{"compound": "OH-functionalized Si(111) surface with one group bonded to each top-layer Si", "system": "band of the Si-O stretch of OH bonded to Hf and Si (2 modes per cell) at the reacting site after the step O-H* + HfCl4 → O-HfCl3* + HCl, in-plane cell area of 1.2 nm²", "method": "GGA-PBEsol", "remark": "an idealized termination; the product may have lower forms", "harmonic wavenumber (intensity-weighted mean) [cm-1]": 693}
{"compound": "HfO₂", "space_group": "Pca2₁", "system": "O-site C, charge -2, at a 4-fold site of O, C1 symmetry, local vibrational mode: the only one", "method": "PBEsol at r²SCAN's lattice", "remark": "its lab check passed, but had no case like this", "harmonic wavenumber [cm-1]": 847}
{"compound": "alpha-cristobalite SiO₂ (101) surface carrying 4.9 × 10¹⁴ single silanols/cm²", "system": "band of the scissor of CH2 bonded to two C (mixed with the bend of CH bonded to two C and Ru; 2 modes per cell) at the reacting site after the step Ru(chd)(CO)3 → Ru(chd)(CO)2* + CO (chd = 1,3-cyclohexadiene), in-plane cell area of 1.6 nm²", "method": "rev-vdW-DF2", "remark": "such values missed their lab check in r2SCAN+rVV10; the product may have lower forms", "harmonic wavenumber (intensity-weighted mean) [cm-1]": 1438}
{"compound": "pristine Ru(0001)", "system": "band of the bend of CH bonded to two C and Ru (the 5th highest in wavenumber of 6 such; 7 modes per cell) at the reacting site after the step RuCp2 → C10H9Ru* + H* (RuCp2 dissociates at a C-H bond of a ring), in-plane cell area of 1.0 nm²", "method": "r²SCAN+rVV10", "remark": "such values missed their lab check in r2SCAN+rVV10; the product may have lower forms", "harmonic wavenumber (intensity-weighted mean) [cm-1]": 825, "harmonic wavenumber with D in place of H [cm-1]": 632}
{"compound": "bare Mo(110)", "system": "band of the symmetric Si-C stretch of CH3 bonded to Mo and Si (one mode per cell) at the reacting site before the step F* + SiMe3* → SiMe3F (earlier: SiMe3F dissociates at its bond to F), 1.1 nm² cell", "method": "rev-vdW-DF2", "remark": "such values missed their lab check in r2SCAN+rVV10", "harmonic wavenumber [cm-1]": 573}
{"compound": "wurtzite GaN", "system": "Fe–P defect pair (Fe_Ga–P_N), charge -1, Cs symmetry, local vibrational mode: the highest of 3, mainly a stretch of Ga-P, in a phonon gap", "method": "r²SCAN", "remark": "its lab check passed, but had no case like this", "harmonic wavenumber [cm-1]": 476}
{"compound": "β-Si₃N₄(0001) covered with NH₂ (6.0 nm⁻²) and NH (6.0 nm⁻²)", "system": "band of the Si-N stretch of NH2 bonded to Si (mixed with the Si-N stretch of NH2 bonded to Hf and Si; 2 modes per cell) at the reacting site before the step N-HfCl2(NH2)* + NH3 → N-HfCl(NH2)2* + HCl (earlier: HfCl4 binds at N-H and loses Cl as HCl, then NH3 replaces the grafted group's Cl with NH2, releasing HCl), in-plane cell area of 1.5 nm²", "method": "r²SCAN+rVV10", "remark": "such values missed their lab check in r2SCAN+rVV10; less sure, as it couples to atoms that were held", "harmonic wavenumber (intensity-weighted mean) [cm-1]": 815, "harmonic wavenumber with D in place of H [cm-1]": 788}
{"compound": "hydroxylated α-Al₂O₃(0001) surface with 15.3 bridging OH groups per nm²", "system": "band of the rock of CH3 bonded to C (mixed with the twist of CH2 bonded to C and Zn; wag of CH2 bonded to C and Zn; the lower in wavenumber of 2 such; 2 modes per cell) at the reacting site after the step O-SiMe3* + ZnEt2 → O-ZnEt* + SiMe3Et (earlier: SiMe3(NMe2) binds at O-H and loses NMe2 as HNMe2), in-plane cell area of 1.4 nm²", "method": "GGA-PBEsol", "remark": "such values missed their lab check in r2SCAN+rVV10; another conformer than in r2SCAN+rVV10; the product may have lower forms", "harmonic wavenumber (intensity-weighted mean) [cm-1]": 905}